With r²SCAN+rVV10, we obtain for AuKBr$_{2}$ (R-3m) a m*$_{DOS}$ (electrons) of 0.61 mₑ, a conduction-band effective DOS at 300 K of 1.2e+19 per cm³, an energy of the next conduction band above the lowest one of 2.80 eV, an effective mass of a hole (m*$_{h}$) of 2.6 mₑ, an effective hole mass for density of states calculations of 5.2 mₑ and a valence band effective density of states N$_{v}$ at 300 K of 3e+20 per cm³.